Computed values

crystal  space group  system  method  result
Rb3Fe2O6  P1  -  r2SCAN+U  ΔEf -1.4 eV/atom
triclinic CoGeF₈  P-1  element: Li  r2SCAN+U  computed energy gap Eg of the lithium-filled host 2.72 eV
orthorhombic In₄LaBa  Pmma  -  DFT-r2SCAN  density ρ 6.68 g/cc; energy above the convex hull of competing phases 45 meV atom⁻¹; energy of cohesion 3.21 eV/atom; density of states at the Fermi level 0.45 per eV per atom
orthorhombic AlCdPS  Pmn2₁  -  r2SCANh  energy above the convex hull of competing phases -10 meV atom⁻¹
hexagonal Zn₂CuCa₂As₃  P6₃/mmc  -  r2SCAN with spin-orbit coupling  VB-edge spin splitting Δv from r2SCAN 0.000 meV; Rashba spin-orbit coupling strength at the top of the valence band in r2SCAN 0.00 eV Å; spin splitting at the bottom of the conduction band with the r2SCAN meta-GGA 0.000 meV; Rashba coupling strength αR at the bottom of the conduction band in r2SCAN 0.00 eV Å; valley splitting at the valence band maximum (r2SCAN) 0.000 meV
tetragonal NbCu₂AgSe₄  I-42m  -  vdW-DF-cx  density ρ 6.12 g/cc
orthorhombic Pd₂NaCs₃H₄  Cmcm  -  DFT-r2SCAN  ΔEf -0.3 eV/atom
hexagonal rubidium ferrite  P6₃/mmc  -  DFT-r2SCAN  computed min. direct gap 2.72 eV